{"formula": "hcp Mg", "sg": "P6₃/mmc", "xc": "PBEsol", "density of electronic states g(E) within roughly 0.4 eV on either side of the Fermi level [states/eV per atom]": 0.370}
{"formula": "YSc3In2P5N", "sg": "C2/m", "xc": "MACE-MPA-0 (machine-learned potential)", "formation energy [eV per atom]": -0.84}